Computed values

| compound | space group | system | method | remark | result |
|---|---|---|---|---|---|
| SrIrGe2 | R-3m, #166 | +0.75% (0001) biaxial strain | DFT (LDA) | - | atomic volume 20.4 Å^3/atom |
| Sr2Ca2Bi2S | I4/mmm, #139 | -3% [001] uniaxial strain | DFT-HSE06 | - | theoretical bandgap energy 1.08 eV |
| Li2H6S3O | Cm | - | AFQMC | - | atomization energy per atom 3.109 eV/atom |
| RbLiWO4 | I-4, #82 | - | rSCAN | doubtful: it includes the strain energy of another functional's geometry | formation energy -2.40 eV/atom |
| W4Nb3Mo | Cm, #8 | -0.75% (001) biaxial strain | DFT-r2SCAN | without LO-TO splitting | highest phonon wavenumber at q = 0 (without LO–TO splitting) 286 cm⁻¹ |
| CaZnIn5 | P4/mmm, #123 | - | DFT-r2SCAN | - | basal-plane resistivity due to electron-phonon scattering at 300 K 13.15 micro-ohm cm; c-axis electron-phonon resistivity at 300 K 18.27 micro-ohm cm; λep 0.600; conduction-electron mean free path at 300 K 8.962 nm |
| Sc4AgAl3 | I4/mmm | - | r2SCAN-L | - | formation energy -0.41 eV/atom |
| Ca2YN2 | C2/m | - | DFT-r2SCAN | - | a 6.104 Å; b-axis length 3.520 Å; cell parameter along the c axis 9.519 Å; mass density 3.275 g cm⁻³; average distance from each atom to its closest neighbor 2.406 Å; average distance between Y and its 6 nearest neighbours 2.472 Å |